Simulation summary

[r2SCAN+rVV10] H-covered Si₀.₅Ge₀.₅(100) surface (2×1, 1 H on each dimer atom), etch step (*Si)2(*SiH)Ge(OH) + H2O(g) → (*Si)2Ge(OH)2 + *SiH2 (H2O breaking the Ge-Si dimer bond), Ge site with initial bond lengths Ge-O 1.81 Å and Ge-Si 2.40, 2.42, 2.46 Å, breaking the 2.46 Å bond, 1.22 nm² cell (remark: not checked against measurements; one random arrangement of the alloy): pre-reaction adsorption energy (negative = favorable) = -0.52 eV, reaction energy from separated reactants to product = -0.37 eV
[DFT-r2SCAN] non-crystalline In–Ga–Zn oxide with [In]:[Ga]:[Zn] = 4:1:1, In atom (bonded to 6 O; to 5 O without the defect; 3.91 Å from the defect) at interstitial H (charge -1; as H on metal; nearest metals In at 1.8 Å, In at 2.0 Å, In at 2.4 Å, In at 3.2 Å and In at 3.6 Å) (remark: such values missed their lab check, which had only other elements; a learned potential made the glass; the structure isn't a minimum in HSE06; usually not the lowest form at this charge; includes a lasting rearrangement of the glass): ¹¹⁵In NMR quadrupolar coupling parameter C_Q = -206 MHz, quadrupole asymmetry parameter η = 0.46
[harmonic transition-state theory on RPBE//rev-vdW-DF2] elementary step CF₂O* + * → CFO* + F* on Co(0001) (remark: the reactant is unbound in this method, so this means little): log10 of the rate constant of the forward reaction in s⁻¹ at 200 °C = 11.5, log10 of the rate constant of the forward reaction in s⁻¹ at 300 °C = 11.8, log10 of the rate constant of the forward reaction in s⁻¹ at 400 °C = 11.9
[DFT-r2SCAN] an As dangling bond (backed by one Al, one Ga and one In) near the interface of Al2O3 on As-terminated In0.5Ga0.5As(001), 1.0 Å into the In0.5Ga0.5As from interface 2, the lower As-terminated (001) face of In0.5Ga0.5As against Al2O3, total charge +1, reaction: As-H + H in a bond of the channel → bare As + H2 (remark: one path at one site in one model; the bonds that change differ from those named; more than one step, with one saddle converged; not checked against measurements): forward reaction barrier = 1.99 eV, Ea,rev = 0.73 eV
[DFT-HSE06] monoclinic ZrO₂, interstitial Cu (Cuᵢ) diffusion, path: the lowest for long-range travel, charge +2 (remark: a rival form or path lies close; not checked against measurements): migration volume ΔVm = ∂Em/∂P = 7.3 Å^3
[ωB97M-V//r2SCAN+rVV10] AlMe3 adsorbed on amorphous Al2O3 with 7.2 OH per nm², adsorbed without dissociation, 0.90/nm² (remark: not checked against measurements; one small patch, and a learned potential made the glass; the surface is metastable, as it has a lower form; at best metastable, as a reacted form is lower in r2SCAN+rVV10; a bond of the surface opens): E_ads (vs. ½ Al2Me6) = -1.41 eV
[CCSD(T)//ωB97X-D3(BJ)] SiHI⁻ formation by electron attachment to gas-phase SiH₂I with loss of a neutral hydrogen atom (remark: not checked against measurements): thermochemical threshold at 0 K = 1.01 eV
[PBEsol + a wind-force scattering model] Ru [P6₃/mmc], Co solute–vacancy exchange jump into a neighboring Ru site, jump vector (1, 1, 0) in fractional coordinates, jump length 2.7 Å (remark: the same calculation in r2SCAN missed its lab check; the functionals differ widely; its sign is often wrong in transition metals): wind effective charge–resistivity product K for current along the hop direction (negative if the atom is pushed with the electrons) = 44 μΩ cm